First-principles data

Formula; System; Functional; Remark; Result
SiBr2N(CH3)2(ads) on TaSi2(10-12) with Si termination; -; RPBE//rev-vdW-DF2; the same calculation in rev-vdW-DF2 missed its lab check; ΔE_f (references: CH4(g), NH3(g), SiH4(g), HBr(g), H2(g)) 0.16 eV
CH3NH adsorbed on Mo(321); -; rev-vdW-DF2; this method missed its lab check; formation energy relative to CH4(g), NH3(g) and H2(g) -0.81 eV
CH2N(ads) on Mo5Si3(110) with Si termination; -; RPBE//rev-vdW-DF2; the same calculation in rev-vdW-DF2 missed its lab check; formation energy relative to CH4(g), NH3(g) and H2(g) 1.47 eV
Zn-on-Al substitutional defect near the amorphous Al2O3/amorphous InGaZn4O7 heterointerface; 5.2 Å into the amorphous Al2O3 from interface 1, at a site bonded to 4 O, Fermi level at the VBM of amorphous InGaZn4O7, against hcp Zn and fcc Al; HSE06; "one site in one model; a hybrid's energy for a metal is a doubtful reference; not checked against measurements"; "E_f (q = +1) 4.60 eV; E_f (q = 0) 5.66 eV; E_f (q = -1) 6.55 eV"
CH3CC adsorbed on Si-terminated NiSi2(111); -; r2SCAN+rVV10//rev-vdW-DF2; the same calculation in rev-vdW-DF2 missed its lab check; formation energy relative to CH4(g) and H2(g) 4.49 eV
substitutional N at the O site in a-InGaZnO with In:Ga:Zn = 3:2:1; relative to half a molecule each of N2 and O2, electron chemical potential at the CBM, O site with original nearest neighbours Ga at 1.86, 1.95 Å and In at 2.15 Å; r2SCAN; "a learned potential made the glass; not checked against measurements, and a related check on crystals missed; a single hole may be bound too weakly; one site in one model"; E_f (q = 0) 4.30 eV
substitutional Cl on the O site in amorphous In-Zn-O (In:Zn = 2:1); former O site (4 × In, originally 2.05, 2.10, 2.20, 2.34 Å), E_F at CB edge, vs. 1/2 Cl2 and 1/2 O2; HSE06; "a learned potential made the glass; not checked against measurements; one site in one model; includes a lasting rearrangement of the glass"; "E_f (q = +1) 0.89 eV; E_f (q = -1) 4.10 eV"
CH2CH adsorbed on the Pt (111) facet; -; r2SCAN+rVV10//rev-vdW-DF2; the same calculation in rev-vdW-DF2 missed its lab check; formation energy relative to CH4(g) and H2(g) 1.38 eV
CH3CH2CHC adsorbed on Ru(10-15); -; rev-vdW-DF2; this method missed its lab check; formation energy relative to CH4(g) and H2(g) 2.17 eV
interstitial O2 in a-InGaZnO with In:Ga:Zn = 2:1:1; at a site beside a void where it rests at charge 0 as a triplet O2 molecule, with O bonded to In at 2.54 Å, In at 2.57 Å, and O bonded to no metal, Fermi level at the conduction band minimum, against O2 gas; HSE06 (relaxed in HSE06); "a learned potential made the glass; not checked against measurements, and a related check on crystals missed; without dispersion; one site in one model"; "E_f (q = 0) 1.73 eV; E_f (q = -1) 0.76 eV"
SiClOC(CH3)(CHC(CH3)(O)) surface species on Co/Si-terminated CoSi(100); -; optB88-vdW//rev-vdW-DF2; the same calculation in rev-vdW-DF2 missed its lab check; ΔE_f (references: CH4(g), H2O(g), SiH4(g), HCl(g), H2(g)) 1.70 eV
CH3C(CH2)CH2 adsorbed on Si-terminated tetragonal MoSi2(112); -; r2SCAN+rVV10//rev-vdW-DF2; the same calculation in rev-vdW-DF2 missed its lab check; formation energy relative to CH4(g) and H2(g) 2.75 eV